*SiHI2 → *SiI2 + *H over Mo(111) | harmonic transition-state theory on rev-vdW-DF2 (remark: this method missed its lab check on barriers; the path may rise further; only an estimate, as no saddle converged; further bonds break past the saddle) | log10 of the forward rate constant in s⁻¹ (200 °C): 12.1 | log10 of the forward rate constant in s⁻¹ (300 °C): 12.1 | log10 of the forward rate constant in s⁻¹ (400 °C): 12.1 | log10 of the backward rate constant in s⁻¹ (300 °C, per site at unit coverages): 8.0
the reaction Al(C2H5)2* → Al(C2H5)* + C2H5* on Al-terminated RuAl(100) | harmonic transition-state theory on RPBE//rev-vdW-DF2 | log10 of the forward rate constant in s⁻¹ (200 °C): 6.2 | log10 of the forward rate constant in s⁻¹ (300 °C): 7.3 | log10 of the forward rate constant in s⁻¹ (400 °C): 8.1 | log10 of the backward rate constant in s⁻¹ (300 °C, per site at unit coverages): 8.3
the reaction CH3CH2CH* → CH3CH2C* + H* on Ru(10-11) | harmonic transition-state theory on RPBE//rev-vdW-DF2 | log10 of the forward rate constant in s⁻¹ (200 °C): 10.9 | log10 of the forward rate constant in s⁻¹ (300 °C): 11.3 | log10 of the forward rate constant in s⁻¹ (400 °C): 11.6 | log10 of the backward rate constant in s⁻¹ (300 °C, per site at unit coverages): 4.2
reaction AlH2(iPr-amd)* → AlH2* + iPr-amd* on Al-terminated θ-CuAl2(001), iPr-amd: N,N'-diisopropylacetamidinate | harmonic transition-state theory on rev-vdW-DF2 (remark: this method missed its lab check on barriers; the barrier may be too low, as DFT didn't follow the whole path; DFT didn't follow the whole path) | log10 of the forward rate constant in s⁻¹ (200 °C): 4.9 | log10 of the forward rate constant in s⁻¹ (300 °C): 6.5 | log10 of the forward rate constant in s⁻¹ (400 °C): 7.7 | log10 of the backward rate constant in s⁻¹ (300 °C, per site at unit coverages): 5.8 | log10 of the reaction probability per collision from the gas (300 °C): 0.0
step in which adsorbed CHCCCH2CHC and adsorbed O react to give adsorbed CHCCCHCHC and adsorbed OH on Rh(211) | harmonic transition-state theory on optB88-vdW//rev-vdW-DF2 (remark: the same calculation in rev-vdW-DF2 missed its lab check on barriers) | log10 of the forward rate constant in s⁻¹ (200 °C, per site at unit coverages): 1.5 | log10 of the forward rate constant in s⁻¹ (300 °C, per site at unit coverages): 3.5 | log10 of the forward rate constant in s⁻¹ (400 °C, per site at unit coverages): 5.0 | log10 of the backward rate constant in s⁻¹ (300 °C, per site at unit coverages): 1.3
CH2NH* dissociation into CH2N* and H* on the Si-terminated C49-TiSi2(021) surface (a < c < b) | harmonic transition-state theory on optB88-vdW//rev-vdW-DF2 (remark: the same calculation in rev-vdW-DF2 missed its lab check on barriers; the surface itself rearranges) | log10 of the forward rate constant in s⁻¹ (200 °C): 4.8 | log10 of the forward rate constant in s⁻¹ (300 °C): 6.3 | log10 of the forward rate constant in s⁻¹ (400 °C): 7.4
decomposition of adsorbed cyclo[CH(O)CHCH2CH2CHCH] to adsorbed 1,3-cyclohexadiene and adsorbed O on Ir(211), chd: 1,3-cyclohexadiene | harmonic transition-state theory on RPBE//rev-vdW-DF2 | log10 of the forward rate constant in s⁻¹ (200 °C): 0.6 | log10 of the forward rate constant in s⁻¹ (300 °C): 2.8 | log10 of the forward rate constant in s⁻¹ (400 °C): 4.3 | log10 of the backward rate constant in s⁻¹ (300 °C, per site at unit coverages): -12.6
splitting of chemisorbed SiBr3I into adsorbed SiBr2I and a bromine adatom on Si-terminated NbSi2(10-12) | harmonic transition-state theory on rev-vdW-DF2 (remark: this method missed its lab check on barriers; only an estimate, as no saddle converged) | log10 of the forward rate constant in s⁻¹ (200 °C): 8.7 | log10 of the forward rate constant in s⁻¹ (300 °C): 9.4 | log10 of the forward rate constant in s⁻¹ (400 °C): 9.9 | log10 of the backward rate constant in s⁻¹ (300 °C, per site at unit coverages): -4.5 | log10 of the reaction probability per collision from the gas (300 °C): -2.1